Computed values

When a (10-10)-oriented surface of Mn6Ge2P in No. 189 (21.9 Å thick film) is calculated with DFT (r2SCAN), the surface formation energy is 1.67 J m-2.
When the (110) surface of WPt5Zn4 in P4/mmm (5.9 Å film) is calculated with PET-OMat-S (machine-learned potential), the surface formation energy is 1.73 J m-2.
When the (10-10) surface of KRhTe2 in P-3m1 (7.1 Å film) is calculated with TM (remark: doubtful: it includes the strain energy of another functional's geometry), the surface formation energy is 0.58 J m-2.
We ran DFT-PBEsol on a (110)-oriented surface of TiGeO4 in No. 12 (3.5 Å thick film) and found that its surface formation energy is 0.54 J m-2.
When a (100)-oriented surface of TaIr2Cu in No. 139 (7.9 Å thick film) is calculated with DFT-PBEsol, the surface formation energy is 3.11 J m-2.
We ran r2SCAN+SOC on the (100) surface of NaCa3Bi2H in Immm (11.5 Å film) and found that its surface formation energy is 0.88 J m-2.
When a (010)-oriented surface of Ca2PdCuAl4 in No. 38 (4.2 Å thick film) is calculated with DFT (r2SCAN), the surface formation energy is 1.22 J m-2.
We ran DFT-PBEsol on the (010) surface of ScPtGa in Pnma (8.7 Å film) and found that its surface formation energy is 1.71 J m-2.